Computed values

Task: estimate the Stillinger-Weber (force field) result for Cd<sub>4</sub>Zn<sub>2</sub>Se<sub>2</sub>Te<sub>3</sub>S (P1) ((100) biaxial strain, ε = +1%).
Answer: volume 29 Å³/atom

Q: What does rMS-RPBEl give for Ti<sub>2</sub>Al (P6<sub>3</sub>/mmc)?
A: The density of states within about 0.2 eV of the Fermi level is 1.084 states/eV per atom.

Task: estimate the GGA-PBEsol result for VMo<sub>4</sub> (R-3m).
Answer: lowest optical phonon at the zone centre (negative if imaginary) 211.5 cm⁻¹

Task: estimate the GGA-PBEsol result for Rb<sub>2</sub>K<sub>2</sub>Ag<sub>2</sub>AsP (Pm).
Answer: theoretical band gap 1.2 eV

Task: estimate the DFT-LDA result for NiSi2 (Fm-3m).
Answer: lowest optical phonon at the zone centre (negative if imaginary) 314.6 cm⁻¹

Q: What does GGA-PBEsol give for TaPt (Pmma) (remark: doubtful: the average over energy may be far from the value at the Fermi level itself, and can even change the other way)?
A: The density of states within about 0.2 eV of the Fermi level is 0.799 states/eV per atom.

Q: What does HSE06+BSE give for ilmenite-type magnesium metagermanate (R-3)?
A: The refractive index at 589 nm with excitons is 1.922.
In the lab, MgGeO3 (phase not stated) shows a refractive index of 1.759 (at 589 nm, greatest principal value).

Task: estimate the GGA-PBEsol result for Zr<sub>3</sub>Si<sub>4</sub>C<sub>7</sub> (R3m) (remark: without LO-TO splitting).
Answer: top optical phonon 840 cm-1